Calculated properties

Within SevenNet-l3i5 (machine-learned potential), the In-Tl compound InTl₂ in I4/mmm is found to have a cell volume per atom of 30 Å³/atom.
V₃SnN (vanadium tin nitride) in Pm3̄m was studied in PBEsol, where its K0 equals 218 GPa.
the Nb-Co-Al compound Nb₂Co₃Al in Cmmm was studied in r²SCAN, where its lowest zone-center optical phonon frequency (negative if imaginary) equals 50.70 cm^-1.
Within RS-DDH, Be₄Br₆ICl in P1 is found to have a computed energy band gap of 7.6 eV.
Hf3S4Se2 in P31m was studied in r2SCAN+rVV10 (remark: doubtful: it includes the strain energy of another functional's geometry), where its ΔHf equals -1.8 eV per atom.
AgICl6 in Fm-3m was studied in SevenNet-0 (machine-learned potential), where its ΔHf equals -0.3 eV per atom.
Within optB88-vdW, Bi₂AsN in P4/mmm (remark: doubtful) is found to have a ⟨vF⟩ of 4.359 10⁵ m/s.
Within HSE06, chalcopyrite cadmium germanium phosphide in I4̄2d (+1% biaxial strain in the (001) plane) is found to have a lowest zone-center optical phonon frequency (negative if imaginary) of 67.31 cm^-1.
high-pressure clinoenstatite (MgSiO3) in C2/c (-2.25% biaxial strain in the (001) plane, other dimensions held) was studied in SCAN0, where its computed lowest direct bandgap equals 8.186 eV. Experiment gives unstrained MgSiO3 (enstatite, Pbca) a band gap of 8.8 eV (300 K, normal-incidence specular reflectance).
Within HSE06, Co₆ZnGaGe₄ (cobalt zinc gallium germanide) in P6/mmm is found to have a computed energy band gap of 0.0 eV.
Within r²SCAN, the Ca-Cu-Zn compound Ca₂CuZn₆ in P3̄m1 is found to have a crystal density of 5.539 g/cm^3, a mean NN distance of 2.684 Å, a lattice parameter a of 5.578 Å, a c-axis length of 5.963 Å and a ⟨d⟩ from the Cu site to its 6 NNs of 2.588 Å.
Ba2Sc2Ag2S4TeSe in Amm2 was studied in SevenNet-0 (machine-learned potential), where its cell volume per atom equals 25 Å³/atom.
Within LAK, the Sc-Ti-Pt-Ga compound ScTiPtGa in P4mm is found to have a ΔHf of -0.8 eV per atom.
Within PBEsol, Ba2CaV2O8 in R-3m is found to have a lowest zone-center optical phonon frequency (negative if imaginary) of -71.67 cm^-1, a direction-averaged optical dielectric constant of 4.057, a directionally averaged long-wavelength refractive index of 2.014 and a birefringence n∥ − n⊥ relative to the optic axis of 0.034.
C₂HgN₂Se₂ in P2₁/c was studied in PET-MAD-S 1.6+D3(BJ) (machine-learned potential), where its lowest zone-center optical phonon frequency (negative if imaginary) equals 22.87 cm^-1.
Within PBEsol, La₂Y₂PSbBi₂ in P2/m (+1.2% biaxial strain in the (100) plane) is found to have a DOS within ~0.2 eV of EF of 0.177 states/eV per atom, a strain energy of 2.293 meV atom⁻¹ and an average of the two in-plane principal stresses (tension taken as positive) of 1.016 GPa.